crystal	method	remark	result
non-crystalline Se-Te-Ge (32 at.% Te and 5 at.% Ge, balance Se)	r2SCAN+rVV10	a learned potential made the glass; this method failed its lab check; its conductivities tend to be low	600 K thermal conductivity by the Allen-Feldman (AF) method 0.136 W m-1 K-1
non-crystalline Te-P-Se (13 at.% P and 11 at.% Se, balance Te)	r2SCAN+rVV10	a learned potential made the glass; this method failed its lab check; its conductivities tend to be low	600 K thermal conductivity by the Allen-Feldman (AF) method 0.138 W m-1 K-1
non-crystalline zinc tungsten indium oxide (W/(Zn+W+In) = 0.2, In/(Zn+W+In) = 0.06)	r2SCAN+rVV10	a learned potential made the glass; this method failed its lab check; its conductivities tend to be low	100 K thermal conductivity by the Allen-Feldman (AF) method 0.378 W m-1 K-1; 150 K thermal conductivity by the Allen-Feldman (AF) method 0.470 W m-1 K-1; 200 K thermal conductivity by the Allen-Feldman (AF) method 0.528 W m-1 K-1; 250 K thermal conductivity by the Allen-Feldman (AF) method 0.567 W m-1 K-1; 400 K thermal conductivity by the Allen-Feldman (AF) method 0.629 W m-1 K-1; 500 K thermal conductivity by the Allen-Feldman (AF) method 0.648 W m-1 K-1
non-crystalline zinc tin aluminum oxide (Sn/(Zn+Sn+Al) = 0.25, Al/(Zn+Sn+Al) = 0.07)	r2SCAN+rVV10	a learned potential made the glass; this method failed its lab check; its conductivities tend to be low	100 K thermal conductivity by the Allen-Feldman (AF) method 0.448 W m-1 K-1; 150 K thermal conductivity by the Allen-Feldman (AF) method 0.588 W m-1 K-1; 200 K thermal conductivity by the Allen-Feldman (AF) method 0.684 W m-1 K-1; 250 K thermal conductivity by the Allen-Feldman (AF) method 0.749 W m-1 K-1; 400 K thermal conductivity by the Allen-Feldman (AF) method 0.850 W m-1 K-1; 500 K thermal conductivity by the Allen-Feldman (AF) method 0.879 W m-1 K-1